An O atom (bonded to 3 Ga; 3.44 Å from the defect) at an O vacancy (charge 0; the missing O was bonded to 3 Ga; nearest metals Ga at 1.4 Å, Ga at 1.6 Å, Ga at 2.6 Å, Ga at 3.3 Å and Ga at 3.3 Å) in a-Ga-Zn-O (cation ratio Ga:Zn = 5:1) was studied in HSE06 on r²SCAN geometries (remark: such values missed their lab check; a learned potential made the glass; includes a lasting rearrangement of the glass), where its ¹⁷O quadrupole coupling C_Q (eQV_zz/h) equals 4.36 MHz.